Calculated properties

* La3NiIn (space group C2/m, #12): r2SCAN imaginary part of the interband dielectric function at 3 eV 12, imaginary part of the interband dielectric function at 5 eV 5.4
* KThO(AsO4) (space group C2/c, #15): r2SCAN density-of-states mass of conduction electrons 0.54 m_e, effective density of states in the conduction band at room temperature 9.9e+18 cm^-3, gap to the next-higher conduction band 1.66 eV, hole effective mass 1.2 m_e, density of states effective mass of holes 8.8 m_e, effective valence band density of states (300 K) 6.5e+20 cm^-3
* Fe3Co (space group P-1): r2SCAN number of electrons in occupied 3d states per Fe atom 6.8, E_F-referenced center of mass of the occupied Fe 3d partial DOS -2.53 eV, number of electrons in occupied 3d states per Co atom 7.8, E_F-referenced center of mass of the occupied Co 3d partial DOS -2.68 eV
* Ag3RhF7 (space group Cm, #8): r2SCAN magnetic moment on the rhodium atom 0.22 Bohr magnetons
* Fe4NiGe2 (space group R-3m, #166): r2SCAN number of electrons in occupied 4p states per Ge atom 3.2, E_F-referenced center of mass of the occupied Ge 4p partial DOS -4.64 eV
* Mg2Pd9Zn (space group P4/mmm): r2SCAN ρλ along the worst axis 9.95 ×10⁻¹⁶ Ω m²
* BaHfSe3 (space group C2221): HSE06 calculated E_g 0.21 eV
* Ti2MnPd9 (space group P4/mmm, #123): r2SCAN G-modulus 74.4 GPa, elastic modulus 196 GPa, Poisson's ratio (μ) 0.32, volumetric mass density 10.4 g/cm³, bulk modulus of elasticity 181 GPa, elastic anisotropy index Aᵁ 1.1
* PbO (space group Imm2, #44): r2SCAN+rVV10 Pb–O nearest-neighbor distance 2.23 angstrom
* EuCu6P2 (space group P4/mmm, #123): r2SCAN formation energy -0.38 eV atom⁻¹
* Pb3MgCl8 (space group R-3m): r2SCAN+rVV10 number of electrons in occupied 6s states per Pb atom 2.0, occupied Pb 6s band center relative to the valence band maximum -5.88 eV, number of electrons in occupied 6p states per Pb atom 1.2, number of electrons in occupied 3p states per Cl atom 5.5, occupied Cl 3p band center relative to the valence band maximum -1.89 eV
* Ba4TiN4 (space group P-1, #2): r2SCAN mean Bader charge on barium atoms 1.30 e, mean Bader charge on titanium atoms 1.91 e, mean Bader charge on nitrogen atoms -1.78 e
* VFe4Pd15 (space group P4/mmm): r2SCAN V 3d partial density of states at the Fermi level per eV per V atom 1.65, Fe 3d partial density of states at the Fermi level per eV per Fe atom 0.32, Pd 4d partial density of states at the Fermi level per eV per Pd atom 0.41
* VSeCl (space group C2/m, #12): r2SCAN+rVV10 main component V_zz of the EFG tensor at Cl -4.19 ×10²¹ V/m², EFG asymmetry parameter η at the Cl site 0.63, modulus of the chlorine nuclear quadrupole coupling e²Qq/h 8.28 MHz, Cl NQR frequency ν_NQR (highest line) 4.40 MHz
* Ag3ReBr8 (space group C222, #21): r2SCAN+rVV10 Ag 4d partial density of states at the Fermi level per eV per Ag atom 0.47, Re 5d partial density of states at the Fermi level per eV per Re atom 0.43, Br 4p partial density of states at the Fermi level per eV per Br atom 0.37
* YTiAl4 (space group F-43m, #216): r2SCAN formation energy -0.44 eV atom⁻¹